Simulation summary

cubic Al3Sc (scandium trialuminide) in Pm-3m, random distribution of Ge on the Al sublattice, 2.9 per 100 lattice sites, or 4% of the Al sites / GGA-PBEsol / typical spacing from one germanium atom to the closest other germanium atom 5.19 Å / typical interatomic distance from germanium to the closest scandium atom 2.82 Å / typical interatomic distance from germanium to the closest aluminum atom 2.88 Å / typical spacing from one scandium atom to the closest other scandium atom 4.06 Å / typical interatomic distance from scandium to the closest aluminum atom 2.86 Å / typical spacing from one aluminum atom to the closest other aluminum atom 2.86 Å